Q: What does DFT (r2SCAN) give for Co3RhSi2 (R-3m)?
A: The mass per unit volume is 8.02 g cm⁻³, the E_compound − E_competing phases is 24 meV atom⁻¹, the cohesion energy is 5.25 eV/atom and the DOS at EF is 0.45 per eV per atom.

Task: estimate the DFT (r2SCAN) result for ScPS4 (Cmc21).
Answer: mass per unit volume 2.30 g cm⁻³, E_compound − E_competing phases 12 meV atom⁻¹ and cohesion energy 4.26 eV/atom

Task: estimate the DFT (r2SCAN) result for AlPO4 (P2_1).
Answer: mass per unit volume 2.47 g cm⁻³, E_compound − E_competing phases 245 meV atom⁻¹ and cohesion energy 5.67 eV/atom
In the lab, AlPO4 (phase not stated) shows a density of 2.6 g/cm³ (298 K).

Task: estimate the r2SCAN+rVV10 result for BiAlRuTe5 (P-3m1).
Answer: mass per unit volume 6.90 g cm⁻³, E_compound − E_competing phases 164 meV atom⁻¹, cohesion energy 3.43 eV/atom and DOS at EF 0.22 per eV per atom

Q: What does r2SCAN+rVV10 give for Ti2VSiP5 (P2_1/m)?
A: The mass per unit volume is 4.40 g cm⁻³, the E_compound − E_competing phases is 95 meV atom⁻¹, the cohesion energy is 4.91 eV/atom and the DOS at EF is 0.33 per eV per atom.

Task: estimate the DFT (r2SCAN) result for Sc4Ni2In3Si (Pmm2).
Answer: mass per unit volume 5.89 g cm⁻³, E_compound − E_competing phases 90 meV atom⁻¹, cohesion energy 4.31 eV/atom and DOS at EF 0.47 per eV per atom

Q: What does DFT (r2SCAN) give for La3Hf4N3 (P-3)?
A: The mass per unit volume is 9.50 g cm⁻³, the E_compound − E_competing phases is 91 meV atom⁻¹, the cohesion energy is 6.26 eV/atom and the DOS at EF is 0.52 per eV per atom.

Task: estimate the r2SCAN+rVV10 result for Ag2BiGeO5 (Pbca).
Answer: mass per unit volume 7.21 g cm⁻³, E_compound − E_competing phases 82 meV atom⁻¹ and cohesion energy 4.04 eV/atom

Q: What does r2SCAN+rVV10 give for Bi2NiS5 (P1)?
A: The mass per unit volume is 5.81 g cm⁻³, the E_compound − E_competing phases is 84 meV atom⁻¹, the cohesion energy is 3.54 eV/atom and the DOS at EF is 0.04 per eV per atom.

Task: estimate the r2SCAN+U result for ZnFeIn2Ga2O7N (P3m1).
Answer: mass per unit volume 6.25 g cm⁻³ and E_compound − E_competing phases 35 meV atom⁻¹

Q: What does DFT (r2SCAN) give for HfSi2O6 (C2/c)?
A: The mass per unit volume is 4.82 g cm⁻³, the E_compound − E_competing phases is 50 meV atom⁻¹ and the cohesion energy is 6.90 eV/atom.

Q: What does r2SCAN+U give for InTi2RuO5 (C2/m)?
A: The mass per unit volume is 6.16 g cm⁻³ and the E_compound − E_competing phases is 289 meV atom⁻¹.

Task: estimate the DFT (r2SCAN) result for Co2Sn2Ge (Fmmm).
Answer: mass per unit volume 8.81 g cm⁻³, E_compound − E_competing phases 94 meV atom⁻¹, cohesion energy 3.92 eV/atom and DOS at EF 0.30 per eV per atom

Task: estimate the r2SCAN+U result for Fe2O3 (C2/m).
Answer: mass per unit volume 4.85 g cm⁻³ and E_compound − E_competing phases 46 meV atom⁻¹
In experiments on Fe2O3 (haematite, R-3c), the density is 5.3 g/cm³ (specific gravity).

Q: What does r2SCAN+rVV10 give for Li(CF4)3(PF6) (P-1)?
A: The mass per unit volume is 2.45 g cm⁻³, the E_compound − E_competing phases is 34 meV atom⁻¹ and the cohesion energy is 4.26 eV/atom.

Task: estimate the DFT (r2SCAN) result for CaZn2CoTe4 (P3m1).
Answer: mass per unit volume 5.66 g cm⁻³, E_compound − E_competing phases 57 meV atom⁻¹, cohesion energy 3.09 eV/atom and DOS at EF 0.17 per eV per atom

Q: What does DFT (r2SCAN) give for Hf2Mn4Zn3C3 (C2/m)?
A: The mass per unit volume is 8.95 g cm⁻³, the cohesion energy is 4.75 eV/atom and the DOS at EF is 0.104 per eV per atom.

Q: What does DFT (r2SCAN) give for normal spinel MgIn2S4?
A: The mass per unit volume is 4.03 g cm⁻³, the E_compound − E_competing phases is -10 meV atom⁻¹ and the cohesion energy is 3.66 eV/atom.
As measured, it has a density of 4.132 g/cm³ (spinel, X-ray density).

Task: estimate the DFT (r2SCAN) result for BaMnSc2S5 (Pnnm).
Answer: mass per unit volume 3.64 g cm⁻³, E_compound − E_competing phases 12 meV atom⁻¹ and cohesion energy 5.16 eV/atom

Q: What does r2SCAN+rVV10 give for MnNb3Se8 (P-3m1)?
A: The mass per unit volume is 5.97 g cm⁻³, the cohesion energy is 4.65 eV/atom and the DOS at EF is 0.447 per eV per atom.

Task: estimate the r2SCAN+rVV10 result for CuTi2SbO6 (Cm).
Answer: mass per unit volume 4.80 g cm⁻³, E_compound − E_competing phases 200 meV atom⁻¹ and cohesion energy 5.68 eV/atom

Q: What does DFT (r2SCAN) give for CaCuSb (P6_3/mmc)?
A: The mass per unit volume is 5.34 g cm⁻³, the E_compound − E_competing phases is -59 meV atom⁻¹, the cohesion energy is 3.63 eV/atom and the DOS at EF is 0.02 per eV per atom.

Q: What does r2SCAN+U give for MgFeVO4 (Imma)?
A: The mass per unit volume is 4.36 g cm⁻³.

Task: estimate the DFT (r2SCAN) result for ZrSi3 (Pmma).
Answer: mass per unit volume 4.15 g cm⁻³, E_compound − E_competing phases 31 meV atom⁻¹, cohesion energy 5.39 eV/atom and DOS at EF 0.18 per eV per atom

Task: estimate the DFT (r2SCAN) result for Sc4PdPt (Pmc21).
Answer: mass per unit volume 6.53 g cm⁻³, E_compound − E_competing phases 7 meV atom⁻¹, cohesion energy 5.16 eV/atom and DOS at EF 1.00 per eV per atom

Q: What does DFT (r2SCAN) give for TaVWCrAgAl (P3m1)?
A: The mass per unit volume is 10.59 g cm⁻³, the E_compound − E_competing phases is 52 meV atom⁻¹, the cohesion energy is 5.20 eV/atom and the DOS at EF is 0.25 per eV per atom.

Q: What does r2SCAN+rVV10 give for rutile-type ZrO2 (P4_2/mnm)?
A: The mass per unit volume is 5.34 g cm⁻³ and the cohesion energy is 7.62 eV/atom.
In the lab, ZrO2 (monoclinic, P21/c) shows a cohesive energy of 7.562 eV per atom (0 K). In the lab, ZrO2 (phase not stated) shows a density of 6.1 g/cm³ (ceramic, approximate value).

Q: What does r2SCAN+D4 give for Ge2As2Te5 (P-3m1)?
A: The mass per unit volume is 6.28 g cm⁻³ and the E_compound − E_competing phases is 39 meV atom⁻¹.
In the lab, it shows a density of 6.3 g/cm³ (trigonal, X-ray density).

Task: estimate the DFT (r2SCAN) result for Ta2RuAu (P4/nmm).
Answer: mass per unit volume 16.33 g cm⁻³, E_compound − E_competing phases 46 meV atom⁻¹, cohesion energy 6.65 eV/atom and DOS at EF 0.62 per eV per atom

Task: estimate the r2SCAN+U result for BaCo2RuO5 (P63mc).
Answer: mass per unit volume 6.17 g cm⁻³ and E_compound − E_competing phases 58 meV atom⁻¹

Q: What does DFT (r2SCAN) give for LaCo4B (P6/mmm)?
A: The mass per unit volume is 8.26 g cm⁻³ and the cohesion energy is 4.93 eV/atom.

Q: What does DFT (r2SCAN) give for Gd2IrO5 (Immm)?
A: The mass per unit volume is 9.80 g cm⁻³, the E_compound − E_competing phases is 237 meV atom⁻¹, the cohesion energy is 6.14 eV/atom and the DOS at EF is 0.23 per eV per atom.